First-principles data

Within r2SCAN+rVV10, YRh3B2 in P6/mmm is found to have a share of the equilibrium shape on {0001} of 0.4 %.

Mg15Zn in P-6m2 was studied in DFT (r2SCAN), where its share of the equilibrium shape on {0001} equals 22.1 %.